DFT results

Formula & Case & Method & Remark & net GPC (Rh, 100 °C) [atoms/nm²] \\
\hline
thermal atomic layer deposition of Rh on Rh(111) from Rh(acac)(CO)$_2$ and H$_2$, with the metal precursor dosed first & doses: 10 Pa for 2 s then 100 Pa for 10 s, with 5 s purges, acac: acetylacetonate & a mean-field microkinetic model on optB88-vdW//rev-vdW-DF2 (worse than guessing on published processes) & this model missed its lab check; the model has no sink for the precursor's carbon, so any that stays limits growth; no growth of Rh, with solid C favoured; that may be false, as this functional puts deposition too far uphill & 0.075 \\